| Crystal | Symmetry | Case | Theory | Remark | Result |
|---|---|---|---|---|---|
| Al3Ni | Pnma | antisite disorder, long-range order parameter 0.75, where 1 is ordered and 0 random, atoms at rest, averaged over directions | PBEsol + Kubo-Greenwood | not checked against measurements | residual resistivity 57.5 μΩ cm |
| diamond-cubic germanium | - | vacancy, at the measured lattice, charge -3, spin 1/2, about C1 symmetry, nucleus: Ge with 4 Ge at 2.46 to 2.53 Å, 2.53 Å from the atom with the most spin | r²SCAN on HSE06 geometries | probably depends on the cell's size; sensitive to the k-mesh | net spin on the atom (in its Voronoi cell) 0.057 electrons |
| bare (100) face of TiN | - | reaction Ru(C6H6)(chd) → Ru(chd)* + C6H6* (Ru(C6H6)(chd) = (benzene)(1,3-cyclohexadiene)ruthenium) at a full inhibitor layer of aniline (bound by aniline → C6H6N* + ½ H2; 4.5 per nm²), 1.78 nm² cell, gas at 10 Pa | transition-state theory on optB88-vdW//r²SCAN+rVV10 | not checked against measurements; a structure isn't fully relaxed; from a constrained structure, not a true saddle; with estimated vibrations | log10 of the rate constant of the reaction from the adsorbed state in s⁻¹ (250 °C) -50.4 |
| amorphous In-Ga-O with In:Ga = 1:1 | - | O atom (bonded to 1 In and 2 Ga; 3.32 Å from the defect) at interstitial H (charge +1; as a hydroxyl; nearest metals In at 2.7 Å, In at 2.7 Å, Ga at 2.8 Å, In at 2.8 Å and In at 2.9 Å) | LAK on r²SCAN geometries | such values missed their lab check; a learned potential made the glass; includes a lasting rearrangement of the glass | quadrupole coupling C_Q of ¹⁷O 4.13 MHz |
| H-covered 4H-SiC(0001) | - | reaction AlCH3(g) + H* → AlH(CH3)* (insertion in a surface bond) at a surface Si atom, 0.98 nm² cell | r²SCAN+rVV10 | not checked against measurements | adsorption energy before reaction (negative if bound) -0.23 eV; reaction energy (from the separated reactants to the product) -1.43 eV |
| H abstraction from H2O* by Me-amd* yielding OH* and HMe-amd* on the (111) surface of iridium | - | HMe-amd: N,N'-dimethylacetamidine, Me-amd: N,N'-dimethylacetamidinate | rev-vdW-DF2 | - | O-H distance in the transition state (breaking bond) 1.16 Å; N-H distance in the transition state (forming bond) 1.39 Å; magnitude of the transition state's imaginary frequency (rigid slab) 650 cm-1; net Bader charge on the adsorbate in the transition state -0.53 e; zero-point correction to the forward barrier -0.11 eV |
| melt-quenched amorphous InGaZnO4 (quench rate 270 K/ps) | - | O atom (bonded to 3 In and 1 Ga; 3.07 Å from the defect) at interstitial H (charge +1; as a hydroxyl; nearest metals Zn at 2.4 Å, In at 2.6 Å, Ga at 2.6 Å, In at 2.8 Å and In at 2.9 Å) | DFT-r2SCAN | such values missed their lab check; a learned potential made the glass | quadrupole coupling C_Q of ¹⁷O 3.04 MHz; field-gradient asymmetry η 0.74 |
| anatase TiO2(101) after O-to-F exchange of 1.7 O atoms/nm² (2 F per O removed), starting from the clean surface | - | 1.16 nm² cell | HSE06//r²SCAN+rVV10 | - | shift of the vacuum level from the unmodified surface (against the potential deep in the slab) 0.79 eV |